Simulation summary

S substituting for Sc at the coincidence interface of Al3Sc(111) with two sheets of graphene, one solute atom per 0.87 nm², matched at 3:16 surface cells, rotated by 30°, graphene strained by 1.8% and 1.8%
functional: r2SCAN+rVV10
remark: not checked against measurements; an idealized interface, with no sites tried inside the graphene; the solute relaxes over 1 Å off that site
E_seg at the most stable segregation site, relative to a substitutional site in bulk Al3Sc (negative if bound): -2.08 eV

Al3Sc(111)/SiO2(0001) coincidence interface (α-quartz, O-terminated), Cl on Al site, most open Al site, solute density 1/0.87 nm⁻², coincidence cell 3:4, twist 30°, ε(SiO2) = 1.7%, 1.7%
functional: r²SCAN
remark: not checked against measurements; an idealized interface, with no sites tried inside the SiO2; the partner has distorted; a lower structure may exist; the solute relaxes over 1 Å off that site
solute binding energy relative to a substitutional site in bulk Al3Sc, negative if bound: -3.14 eV

Co substituting for Sc at the Σ5 (210)[001] symmetric tilt grain boundary in L1_2-Al3Sc, area per solute atom of 1.12 nm²
functional: r²SCAN
remark: not checked against measurements; the solute relaxes over 1 Å off that site
E_seg at the most stable segregation site, relative to a substitutional site in bulk Al3Sc (negative if bound): -1.09 eV

S-for-Al substitution at the CSL interface of Al3Sc(111) and Ti-terminated TiN(111), Al replaced by a solute atom 3.6 Å from the interface, coverage one solute per 0.87 nm², 1 and 4 surface cells matched, relative rotation 0°, TiN strained -3.4% and -3.4%
functional: r²SCAN
remark: not checked against measurements; an idealized interface, with no sites tried inside the TiN
solute binding energy relative to a substitutional site in bulk Al3Sc, negative if bound: -0.27 eV

Sc-for-Al substitution at the CSL interface of Al3Sc(111) and WC-type TaN(0001) (N-terminated), one antisite in an interface area of 0.87 nm², surface-cell ratio 1:4, relative rotation 0°, mismatch accommodated in TaN (-1.6%, -1.6%)
functional: r²SCAN
remark: not checked against measurements; an idealized interface, with no sites tried inside the TaN
E_seg at the most stable segregation site, relative to a substitutional site in bulk Al3Sc (negative if bound): -1.73 eV

Cl substituting for Al at the coincidence interface of Al3Sc(111) with Si-terminated 3C-SiC(111), one solute per 1.16 nm² of interface, lattice-matched at 4:13 surface cells with a 13.9° twist, mismatch strain of 4.1% and 4.1% taken up by SiC
functional: RPBE
remark: not checked against measurements; an idealized interface, with no sites tried inside the SiC
E_seg at the most stable segregation site, relative to a substitutional site in bulk Al3Sc (negative if bound): -1.42 eV

Sc substituting for Al at the metastable form of the coincidence interface of Al3Sc(111) with N-terminated wurtzite AlN(000-1), substituting on the most open Al site, one antisite atom per 1.16 nm², matched at 4:13 surface cells, rotated by 13.9°, AlN strained by 3.2% and 3.2%
functional: r²SCAN
remark: not checked against measurements; an idealized interface, with no sites tried inside the AlN; the clean interface may be only metastable; the antisite atom relaxes over 1 Å off that site
solute binding energy relative to a substitutional site in bulk Al3Sc, negative if bound: -0.48 eV

Sc substituting for Al at the coincidence interface of Al3Sc(111) with Ru(0001), substituting for Al 1.1 Å from the interface plane, one antisite atom per 0.87 nm², matched at 3:13 surface cells, rotated by 16.1°, Ru strained by 2.7% and 2.7%
functional: r²SCAN
remark: not checked against measurements; an idealized interface, with no sites tried inside the Ru
solute binding energy relative to a substitutional site in bulk Al3Sc, negative if bound: -0.60 eV

P replacing Al at the coincidence interface between Al3Sc(111) and Ti(0001), occupying the Al lattice site 1.2 Å from the boundary plane, 0.87 nm² of interface per impurity atom, 1:4 surface cell coincidence, in-plane misorientation 0°, Ti slab strained by -1.6% and -1.6%
functional: r²SCAN
remark: not checked against measurements; an idealized interface, with no sites tried inside the Ti; a lower structure may exist; a lower, rearranged form isn't counted
solute binding energy relative to a substitutional site in bulk Al3Sc, negative if bound: -1.00 eV